Computed values

crystal  symmetry  case  functional  remark  result
AuCu3Sn4  Pmma  -1% biaxial strain in the (001) plane  r2SCAN  -  average volume per atom 19.7 A^3/atom
PbSnBr2I2  Pm  +2.4% biaxial strain in the (001) plane  rev-vdW-DF2  -  cell length a 7.874 Å; unit-cell parameter b 4.554 Å; lattice parameter c 32.64 Å; theoretical density 5.245 g/cm^3; mean distance to the closest neighbouring atom 3.087 Å; shortest Sn–neighbor distance in the first coordination shell 2.935 Å
ordered In0.75Ga0.25Te0.5Se0.5  P3m1  -3% uniaxial strain along [1-100]  LDA  doubtful: the gap is so narrow that the bands may be crossed or inverted  calculated Eg 0.12 eV
Pb6S5Se  C2/m  -  revPBE  doubtful  hole effective mass (harmonic mean over directions) 0.144 m₀
Ba2MnSnO6  P-3m1  +1% uniaxial strain along [0001]  MACE-MPA-0 (machine-learned potential)  -  ΔE vs. the undeformed cell 0.921 meV per atom; uniaxial stress (+ tensile, − compressive) 1.855 GPa
WCu  R-3m  -  SevenNet-0 (machine-learned potential)  -  formation energy 0.28 eV per atom
rock-salt HfB  -  -  PBEsol  -  elastic stiffness coefficient c44 56.90 GPa; Hill-averaged Poisson ratio 0.282; longitudinal wave velocity of the polycrystalline aggregate 5.181 km/s; transverse sound velocity vt of the polycrystalline aggregate 2.854 km/s; θD from elastic constants 395.0 K
CoNi3Si4  R3  -  PBE  -  average volume per atom 11.3 A^3/atom